DFT results

| Crystal | Functional | Depth of the valence band maximum below the vacuum level from DD-RSH-CAM [eV] | Depth of the DD-RSH-CAM conduction band minimum below the vacuum level [eV] |
|---|---|---|---|
| beta-NaFeO2-type MgSiN2(010) slab | DD-RSH-CAM, as a correction to r²SCAN+rVV10 | 6.99 | 0.49 |